Simulation summary

H-covered GaN(000-1), neutral Ge atom on Ga's site, H on three top atoms in four, 1.05 nm² cell by r2SCAN+rVV10 (remark: this method missed its lab check; the polar slab has an unscreened field) -> segregation energy from the sixth to the fourth atomic layer, negative if favourable -0.02 eV